First-principles data

transition-state theory on r2SCAN+rVV10 predicts that bis(ethylbenzene)molybdenum adsorbed on a full inhibitor layer of trimethoxy(propyl)silane (bound by Si(nPr)(OMe)3 + H* → SiC5H13O2* + CH4O; 2.8 per nm²), less one molecule per cell, on amorphous SiO2 with 4.1 OH per nm² (1.45 nm² cell, gas at 10 Pa) (remark: not checked against measurements; one patch of a glass that a learned potential made; the slab has a lower form; with estimated vibrations) has a log10 θeq of the intact molecule at 250 °C, neglecting reactions of -6.6.